According to v2-sregTM, MoWCo4Ni2 [Cmmm] (+1.2% biaxial strain in the (010) plane) has a DOS within ~0.2 eV of E$_F$ of 1.142 states/eV per atom.
At the revTPSS level, Y8ON [C2] (+3% biaxial strain in the (010) plane) shows a DOS within ~0.2 eV of E$_F$ of 1.445 states/eV per atom.
According to PBEsol, Br1 I5 Tl2 V1 [No. 107] (using the Cs$_2$VI$_5$Br cell parameters) (remark: doubtful: it relaxed to a cell whose proportions differ from the given one's by over 8%) has a DOS within ~0.2 eV of E$_F$ of 0.748 states/eV per atom, a DOS spin polarization near E$_F$ of 92.71 % and a largest on-site spin moment of 1.156 Bohr magnetons.
According to r²SCAN, Ba2 Co1 N1 Zn1 [No. 123] has a DOS within ~0.2 eV of E$_F$ of 0.551 states/eV per atom, a shear modulus (VRH average) of 29.37 GPa, a VRH-averaged elastic modulus E of 75.28 GPa, a second-order elastic constant C$_{11}$ of 97.92 GPa, a second-order elastic constant C$_{12}$ of 22.65 GPa and a second-order elastic constant C$_{13}$ of 20.47 GPa.
According to r2SCAN+rVV10, TiMoS2Te2 [P-6m2] (+1.5% biaxial strain in the (0001) plane) has a DOS within ~0.2 eV of E$_F$ of 0.573 states/eV per atom, a DOS spin polarization near E$_F$ of 43.25 % and a largest on-site spin moment of 0.177 Bohr magnetons.
According to optB88-vdW, Au1 F2 [No. 64] (remark: doubtful: a missing or small moment may come from starting with too little spin, or none) has a DOS within ~0.2 eV of E$_F$ of 0.572 states/eV per atom.
At the TM level, Ag1 Cu1 In2 Ni2 [No. 187] shows a DOS within ~0.2 eV of E$_F$ of 0.493 states/eV per atom.
At the HSE06 level, As4 W3 [No. 139] (using the W$_3$Si$_4$ cell parameters) shows a DOS within ~0.2 eV of E$_F$ of 0.410 states/eV per atom.
According to r2SCAN+rVV10, Fe2 Pt2 Rh3 [No. 12] (remark: not the ground state) has a DOS within ~0.2 eV of E$_F$ of 0.886 states/eV per atom, a DOS spin polarization near E$_F$ of -2.59 % and a largest on-site spin moment of 3.443 Bohr magnetons.
At the TM level, Al3 La1 Mg4 [No. 123] ((100) in-plane biaxial strain of -1%) shows a DOS within ~0.2 eV of E$_F$ of 0.371 states/eV per atom and a mean in-plane stress σ$_∥$ (positive = tensile) of -0.945 GPa.
According to v2-sregTM, Ag2Pd2SbAs [P4mm] has a DOS within ~0.2 eV of E$_F$ of 0.391 states/eV per atom.
At the PBEsol level, Ag3 Au2 Y3 [No. 189] (uniaxial [11$\bar{2}$0] strain of +3%) shows a DOS within ~0.2 eV of E$_F$ of 0.589 states/eV per atom, a strain-induced change in total energy of 5.034 meV per atom and a uniaxial stress σ (positive in tension) of 2.489 GPa.
At the revTPSS level, Mo1 N5 W4 [No. 187] ((11$\bar{2}$0) in-plane biaxial strain of -1.5%) shows a DOS within ~0.2 eV of E$_F$ of 0.530 states/eV per atom.
According to LDA, tetragonal rutile VO$_2$ has a DOS within ~0.2 eV of E$_F$ of 0.569 states/eV per atom, a DOS spin polarization near E$_F$ of 73.19 % and a largest on-site spin moment of 0.943 Bohr magnetons.
At the LDA level, Pd1 Ti5 [No. 123] (+1.6% [001] uniaxial strain, lateral dimensions fixed) shows a DOS within ~0.2 eV of E$_F$ of 1.303 states/eV per atom.
According to r²SCAN, 211 MAX phase Nb$_2$AlC (under +3.6% shear between [1$\bar{1}$00] and [11$\bar{2}$0]) has a DOS within ~0.2 eV of E$_F$ of 0.368 states/eV per atom, a strain-induced change in total energy of 6.488 meV per atom and a shear stress component of 3.736 GPa.